Task: estimate the PET-MAD-S 1.6 (machine-learned potential) result for the (311) surface of PdAl2 (Fm-3m) (8.9 Å film).
Answer: surface energy σ 1.7 J/m²

Task: estimate the SevenNet-0+D3(BJ) (machine-learned potential) result for ZrOS (0 0 1) (P213, #198) (8.5 Å film).
Answer: surface energy σ 1.6 J/m²

Task: estimate the EAM (force field) result for W2Mo (10-10) (P-3m1, #164) (11.6 Å film).
Answer: surface energy σ 3.0 J/m²

Q: What does PBE give for the (001) surface of MoPt2-type VPt2 (Immm) (4.2 Å film)?
A: The surface energy σ is 2.2 J/m².

Q: What does PBE give for NiCu2 (0 0 1) (I4/mmm, #139) (5.3 Å film) (remark: doubtful: it includes the strain energy of another functional's geometry)?
A: The surface energy σ is 1.5 J/m².

Task: estimate the PBEsol result for Si5CGe4 (1 0 0) (Imm2, #44) (5.6 Å film).
Answer: surface energy σ 1.1 J/m²

Q: What does LDA give for InGaP2 (11-20) (R-3m, #166) (7.6 Å film) (remark: doubtful: it includes the strain energy of another functional's geometry)?
A: The surface energy σ is 0.7 J/m².

Task: estimate the LDA+U result for BiCuSeO (1 0 0) (P4/nmm, #129) (7.8 Å film) (remark: doubtful: it includes the strain energy of another functional's geometry).
Answer: surface energy σ 0.8 J/m²